Calculated properties

r2SCAN meta-GGA gives an In atom (bonded to 7 O; 3.19 Å from the defect) at interstitial H (charge -1; as H on metal; nearest metals In at 1.8 Å, In at 2.1 Å, In at 2.8 Å, Ga at 3.1 Å and In at 3.2 Å) in a-InGaZnO (In:Ga:Zn = 2:1:1) (remark: such values missed their lab check, which had only other elements; a learned potential made the glass; usually not the lowest form at this charge) a ¹¹⁵In nuclear quadrupole coupling constant (C_Q) of -257 MHz and an asymmetry parameter of the nuclear quadrupole interaction of 0.78.